First-principles data

Calculations on an O atom (bonded to 2 Ga and 2 Zn; 2.73 Å from the defect) at an O vacancy (charge +2; the missing O was bonded to 1 Ga and 3 Zn; nearest metals Zn at 2.3 Å, Zn at 2.5 Å, Zn at 2.6 Å, Ga at 2.8 Å and Zn at 3.2 Å) in amorphous InGaZnO_x (In/Ga/Zn molar ratio 1/3/6) with r2SCAN (remark: such values missed their lab check; a learned potential made the glass; includes a lasting rearrangement of the glass) yield a quadrupole coupling C_Q of ¹⁷O of 3.87 MHz and a field-gradient asymmetry η of 0.34.
Calculations on an O atom (bonded to 2 Ga and 1 Zn; 2.49 Å from the defect) at interstitial H (charge -1; as a hydroxyl; nearest metals Ga at 2.3 Å, Ga at 2.5 Å, Ga at 2.5 Å, Zn at 3.0 Å and Zn at 3.5 Å) in amorphous gallium-zinc oxide (1:2 Ga:Zn) with LAK on r²SCAN geometries (remark: such values missed their lab check; a learned potential made the glass; metals trap two of the electrons, and in HSE06 such forms are almost never as stable as charge +1) yield a quadrupole coupling C_Q of ¹⁷O of 5.69 MHz.
Calculations on an O atom (bonded to 2 In and 1 Ga at 1.86 to 2.22 Å) in amorphous InGaZnO_x (In/Ga/Zn molar ratio 2/3/1) (pristine, quenched model 4) with r²SCAN with semicore states (remark: such values missed their lab check; a learned potential made the glass) yield a quadrupole coupling C_Q of ¹⁷O of 3.37 MHz.
With HSE06 on r²SCAN geometries, we obtain for an O atom (bonded to 2 In and 1 Ga; to 3 In and 1 Ga without the defect; 2.79 Å from the defect) at an O vacancy (charge +2; the missing O was bonded to 4 In; nearest metals In at 2.3 Å, In at 2.3 Å, In at 2.5 Å, In at 2.7 Å and Ga at 3.8 Å) in amorphous indium-gallium oxide (2:1 In:Ga) (remark: such values missed their lab check; a learned potential made the glass; the sign means little, as η is near 1) a quadrupole coupling C_Q of ¹⁷O of 4.44 MHz.
With r2SCAN, we obtain for an O atom (bonded to 3 Ga; 3.64 Å from the defect) at interstitial H (charge -1; as a hydroxyl; nearest metals Ga at 2.4 Å, Ga at 2.5 Å, Ga at 2.6 Å, Ga at 3.1 Å and Ga at 3.2 Å) in amorphous gallium-zinc oxide (5:1 Ga:Zn) (remark: such values missed their lab check; a learned potential made the glass; metals trap two of the electrons; includes a lasting rearrangement of the glass) a quadrupole coupling C_Q of ¹⁷O of 7.05 MHz and a field-gradient asymmetry η of 0.18.
Calculations on an O atom (bonded to 2 In, 1 Ga and 1 Zn; 3.72 Å from the defect) at an O vacancy (charge +2; the missing O was bonded to 4 In; nearest metals In at 2.0 Å, In at 2.3 Å, In at 2.5 Å, In at 2.6 Å and In at 3.1 Å) in amorphous In-Ga-Zn oxide (In:Ga:Zn = 4:1:1) with LAK on r²SCAN geometries (remark: such values missed their lab check; a learned potential made the glass; includes a lasting rearrangement of the glass) yield a quadrupole coupling C_Q of ¹⁷O of -1.38 MHz.
With LAK on r²SCAN geometries, we obtain for an O atom (bonded to 1 In and 2 Ga; 3.18 Å from the defect) at an O vacancy (charge 0; the missing O was bonded to 2 Ga and 1 Zn; nearest metals Zn at 1.3 Å, Ga at 1.5 Å, Ga at 2.9 Å, Ga at 3.2 Å and Ga at 3.3 Å) in amorphous InGaZnO_x (In/Ga/Zn molar ratio 1/4/1) (remark: such values missed their lab check; a learned potential made the glass) a quadrupole coupling C_Q of ¹⁷O of 4.62 MHz.
Calculations on an O atom (bonded to 2 In and 1 Ga at 2.04 to 2.16 Å) in amorphous In-Ga-Zn oxide (In:Ga:Zn = 1:2:1) (defect-free, quenched sample 8) with r²SCAN with semicore states (remark: such values missed their lab check; a learned potential made the glass) yield a quadrupole coupling C_Q of ¹⁷O of 6.15 MHz.
Calculations on an O atom (bonded to 1 In and 3 Zn; 3.55 Å from the defect) at an O vacancy with one H 2.5 Å away (charge -1; as H on metal; the missing O was bonded to 1 In and 3 Zn; the metals nearest to the vacant site are Zn at 1.5 Å, Zn at 1.7 Å, In at 2.1 Å, Zn at 2.1 Å and Zn at 3.1 Å) in amorphous indium-zinc oxide (1:3 In:Zn) with HSE06 on r²SCAN geometries (remark: such values missed their lab check; a learned potential made the glass; it may ionize in a larger cell; metals trap two of the electrons, and in HSE06 such forms are almost never as stable as charge +1) yield a quadrupole coupling C_Q of ¹⁷O of 3.65 MHz.
Calculations on an O atom (bonded to 3 Ga at 1.89 Å) in amorphous Ga-Zn oxide (Ga:Zn = 1:1) (defect-free, quenched sample 5) with LAK on r²SCAN geometries (remark: such values missed their lab check; a learned potential made the glass) yield a quadrupole coupling C_Q of ¹⁷O of 4.43 MHz.
With HSE06 on r²SCAN geometries, we obtain for an O atom (bonded to 4 In; 3.84 Å from the defect) at an O vacancy with one H 4.1 Å away (charge +1; as H on metal; the missing O was bonded to 4 In; the metals nearest to the vacant site are In at 2.2 Å, In at 2.3 Å, In at 2.5 Å, In at 2.7 Å and Zn at 2.9 Å) in amorphous In-Zn oxide (In:Zn = 5:1) (remark: such values missed their lab check; a learned potential made the glass) a quadrupole coupling C_Q of ¹⁷O of 2.42 MHz.
With LAK on r²SCAN geometries, we obtain for an O atom (bonded to 2 In and 1 Ga at 1.81 to 2.35 Å) in amorphous indium-gallium oxide (1:2 In:Ga) (pristine, quenched model 7) (remark: such values missed their lab check; a learned potential made the glass; the sign means little, as η is near 1) a quadrupole coupling C_Q of ¹⁷O of 4.39 MHz.
Calculations on an O atom (bonded to 2 In and 1 Zn; 3.10 Å from the defect) at an O vacancy with one H 2.5 Å away (charge -1; as H on metal; the missing O was bonded to 3 In; the metals nearest to the vacant site are In at 1.9 Å, In at 2.2 Å, In at 2.4 Å, In at 2.5 Å and Ga at 3.6 Å) in amorphous InGaZnO_x (In/Ga/Zn molar ratio 5/1/6) with LAK on r²SCAN geometries (remark: such values missed their lab check; a learned potential made the glass; it may ionize in a larger cell; metals trap two of the electrons, and in HSE06 such forms are almost never as stable as charge +1; includes a lasting rearrangement of the glass) yield a quadrupole coupling C_Q of ¹⁷O of 4.57 MHz.
Calculations on an O atom (bonded to 2 Ga and 1 Zn; 3.60 Å from the defect) at an O vacancy (charge +2; the missing O was bonded to 3 Ga; nearest metals Ga at 2.5 Å, Ga at 3.3 Å, Zn at 3.3 Å, Zn at 3.4 Å and Ga at 3.5 Å) in amorphous gallium-zinc oxide (2:1 Ga:Zn) with LAK on r²SCAN geometries (remark: such values missed their lab check; a learned potential made the glass; includes a lasting rearrangement of the glass) yield a quadrupole coupling C_Q of ¹⁷O of 4.07 MHz.
Calculations on an O atom (bonded to 2 Ga and 1 Zn; 1.76 Å from the defect) at an O vacancy holding two H (charge +2; as one H on metal and a hydroxyl; the missing O was bonded to 1 In, 1 Ga and 1 Zn; nearest metals Ga at 1.7 Å, In at 2.3 Å, Zn at 2.4 Å, In at 3.3 Å and Zn at 3.4 Å) in amorphous InGaZnO_x (In/Ga/Zn molar ratio 2/1/2) with r2SCAN (remark: such values missed their lab check; a learned potential made the glass) yield a quadrupole coupling C_Q of ¹⁷O of 3.40 MHz and a field-gradient asymmetry η of 0.48.
With HSE06 on r²SCAN geometries, we obtain for an O atom (bonded to 3 In and 1 Ga; 3.39 Å from the defect) at an O vacancy holding one H (charge -1; as H on metal; the missing O was bonded to 4 In; nearest metals In at 2.0 Å, In at 2.0 Å, In at 2.5 Å, In at 2.5 Å and Zn at 3.4 Å) in amorphous In-Ga-Zn oxide (In:Ga:Zn = 10:1:1) (remark: such values missed their lab check; a learned potential made the glass; it may ionize in a larger cell; metals trap two of the electrons, and in HSE06 such forms are almost never as stable as charge +1) a quadrupole coupling C_Q of ¹⁷O of 1.97 MHz.